[r2SCAN meta-GGA] ZrTiN2(010) in Pmmn, orthorhombic, t_film = 6.6 Å: density of states within about 0.2 eV of the Fermi level = 0.359 states/eV per atom
[DFT (PBE)] CaGa2GeTe(11-20) in P6_3mc, hexagonal, t_film = 6.4 Å: density of states within about 0.2 eV of the Fermi level = 0.385 states/eV per atom
[DFT (PBE)] Nb, (111) film, about 10 Å thick: density of states within about 0.2 eV of the Fermi level = 1.336 states/eV per atom
[DFT (PBEsol)] TaOs2Al(110) in Fm-3m, cubic, t_film = 4.4 Å: density of states within about 0.2 eV of the Fermi level = 0.907 states/eV per atom
[PW91] Ti4NbN5(001) in Immm, orthorhombic, t_film = 15.2 Å: density of states within about 0.2 eV of the Fermi level = 0.436 states/eV per atom
[RPBE] CoAg(11-20) in P-6m2, hexagonal, t_film = 6.8 Å: density of states within about 0.2 eV of the Fermi level = 1.037 states/eV per atom, spin polarisation near the Fermi level = -70.93 %, largest spin moment on one atom = 1.858 μB
[DFT (PBEsol)] Fe, slab model of the (111) surface, t ≈ 10 Å, outermost Fe atoms replaced with Ru (remark: doubtful): density of states within about 0.2 eV of the Fermi level = 1.240 states/eV per atom, spin polarisation near the Fermi level = 4.29 %, largest spin moment on one atom = 0.853 μB
[DFT (PBEsol)] CsCl-type TiRu(110), t_film = 8.6 Å: density of states within about 0.2 eV of the Fermi level = 0.706 states/eV per atom
[r2SCAN meta-GGA] BaPtZnGa in R3m, (11-20) surface, 8.8 Å film: density of states within about 0.2 eV of the Fermi level = 0.610 states/eV per atom
[DFT (PBEsol)] FeSb in P6_3/mmc, hexagonal: density of states within about 0.2 eV of the Fermi level = 0.883 states/eV per atom, mean Fermi velocity = 3.293 10⁵ m/s, spin polarisation near the Fermi level = -38.08 %, largest spin moment on one atom = 1.223 μB
[r2SCAN meta-GGA] Ti2AuCu(110) in P4mm, tetragonal, t_film = 4.5 Å: density of states within about 0.2 eV of the Fermi level = 1.022 states/eV per atom
[DFT (PBEsol)] Ni2B(101) in I4/mcm, tetragonal, t_film = 6.4 Å: density of states within about 0.2 eV of the Fermi level = 0.650 states/eV per atom
[DFT-LDA] Fe2STe in P2_1/m, monoclinic, two-dimensional structure, 1-layer-thick film: density of states within about 0.2 eV of the Fermi level = 0.743 states/eV per atom, spin polarisation near the Fermi level = 3.26 %, largest spin moment on one atom = 1.496 μB
[DFT (PBEsol)] CoFe in P-6m2, hexagonal (remark: not the ground state): density of states within about 0.2 eV of the Fermi level = 1.455 states/eV per atom, mean Fermi velocity = 2.325 10⁵ m/s, spin polarisation near the Fermi level = -70.22 %, largest spin moment on one atom = 2.469 μB [experimental value: Fe0.5Co0.5 (alloy): ordered moment 2.9 μB (for Fe, neutron diffraction)]
[DFT (PBEsol)] MoB2(10-10) in P6_3/mmc, hexagonal, t_film = 5.0 Å: density of states within about 0.2 eV of the Fermi level = 0.468 states/eV per atom
[DFT (PBE)] NiAgIn3 in P3m1, (11-20) surface, 9.3 Å film: density of states within about 0.2 eV of the Fermi level = 0.471 states/eV per atom
[DFT (PBEsol)] TiP(11-20) in P6_3/mmc, hexagonal, t_film = 8.6 Å: density of states within about 0.2 eV of the Fermi level = 0.685 states/eV per atom
[DFT (PBEsol)] AgCu2Sn in P-6m2, hexagonal: density of states within about 0.2 eV of the Fermi level = 0.408 states/eV per atom, mean Fermi velocity = 9.483 10⁵ m/s
[DFT (PBEsol)] fcc Pd(110), t_film = 7.0 Å: density of states within about 0.2 eV of the Fermi level = 2.347 states/eV per atom
[r2SCAN meta-GGA] LaTiAl4(11-20) in P6/mmm, hexagonal, t_film = 4.5 Å (remark: doubtful): density of states within about 0.2 eV of the Fermi level = 0.675 states/eV per atom
[DFT-LDA] HfTiGe2 in Amm2, (010) surface, 5.6 Å film: density of states within about 0.2 eV of the Fermi level = 0.867 states/eV per atom
[DFT (PBE)] VNbN2 in P3m1, trigonal: density of states within about 0.2 eV of the Fermi level = 0.555 states/eV per atom, mean Fermi velocity = 2.634 10⁵ m/s
[DFT (PBEsol)] FeB-type MnB in Pnma, (001) surface, 6.1 Å film: density of states within about 0.2 eV of the Fermi level = 0.766 states/eV per atom, spin polarisation near the Fermi level = 27.15 %, largest spin moment on one atom = 2.211 μB
[DFT-LDA] RhCo in P-6m2: density of states within about 0.2 eV of the Fermi level = 1.493 states/eV per atom, mean Fermi velocity = 2.992 10⁵ m/s, spin polarisation near the Fermi level = 11.05 %, largest spin moment on one atom = 1.671 μB